At the optB88-vdW//rev-vdW-DF2 level, O adatom on Ru(10-15) with 2.4 Me-amd per nm² preadsorbed (1.69 nm² cell, Me-amd: N,N'-dimethylacetamidinate) (remark: the same calculation in rev-vdW-DF2 missed its lab check on clean surfaces; the clean surface's cell may differ in width) shows a coverage-induced change in adsorption energy from the clean surface (positive if weaker) of 0.26 eV.

According to DD-PBE0 on HSE06 geometries, a Nb substitutional on Zr in m-O2Zr (charge 0, spin 1/2, about C1 symmetry, nucleus: O with 1 Nb at 2.05 Å and 2 Zr at 2.05 to 2.17 Å, 2.05 Å from the atom with the most spin) has a ¹⁷O hyperfine coupling (Axx + Ayy + Azz)/3 of 2.43 MHz, an A_dip(¹⁷O) (A∥ = A_iso + 2A_dip) of -3.46 MHz, a ¹⁷O NQCC of -1.35 MHz and a net spin within the atom's Voronoi cell of 0.029 electrons.

At the PBEsol on rescaled r2SCAN geometries level, an unsupported Ø 0.96 nm nanowire with [2-1-10] axial orientation, made of Pd2Si (space group P-62m) (33 atoms per unit cell, composition Pd22Si11, T = 300 K, transport along the wire axis) (remark: not checked against measurements; partly reconstructed from the ideal cut; very sensitive to the Fermi level) shows a Sharvin conductance at a Fermi-level offset of -0.2 eV of 1.13 G₀, a Sharvin conductance at a Fermi-level offset of -0.1 eV of 2.78 G₀, a Sharvin conductance at a Fermi-level offset of +0.1 eV of 1.68 G₀ and a Sharvin conductance at a Fermi-level offset of +0.2 eV of 2.06 G₀.

At the r2SCAN level, Ag interstitial in a-TaN (relaxed from the largest voids, site-averaged) (remark: this method missed its lab check; a learned potential made the glass; the glass settled further at some sites; an estimate, as the glass settled further at some sites; single hops understate the barrier to diffusion) shows an E_sol at the TS of the minimum-barrier hop (vs. bulk Ag) of 4.67 eV.

At the r2SCAN on r2SCAN+rVV10 geometries level, a C atom (bonded to 2 H, C and Si) of intact adsorbed Si(nPr)Cl3 on (001)-oriented anatase TiO2 after surface hydroxylation (4.7 × 10¹⁴ terminal OH groups/cm²) (adsorbed at an areal density of 0.78/nm²) (remark: the real surface's full reconstruction is left out) shows an atoms-in-molecules (AIM) charge on C in the ground state of -0.71 e, a q_Bader(C) with the core hole (hole charge included) of -1.38 e and a Bader electrons gained by the adsorbate upon core-hole creation (overestimates the charge transfer) of 0.15.

At the rev-vdW-DF2 level, adsorbed Al(C2H5)3 on the Al-terminated (110) surface of Al3Ta at a preadsorbed Al coverage of 17.2 atoms nm⁻² (1.4 nm² of surface per periodic cell) (remark: this method missed its lab check on clean surfaces) shows an adsorbate binding energy (negative = attractive) of -0.96 eV.

At the PBEsol level, a 3-atom Nb cluster on Al(111) (lowest form found, unreacted with the surface) (remark: the same calculation in r2SCAN+rVV10 missed its lab check; the program warned about an electronic state) shows a mean adsorption energy per atom relative to free atoms (positive = exothermic) of 6.05 eV.

According to ωB97X-D3(BJ), the transition state of the gas-phase abstraction Pt(CH3)2(CO)2 + NH2 → Pt(CH2)(CH3)(CO)2 + NH3 (doublet path) has a r(C–H) for the bond being broken of 1.28 Å, a breaking-bond C-H MBO of 0.59, a length of the forming N–H bond of 1.32 Å and a MBO(N···H) for the bond being formed of 0.47.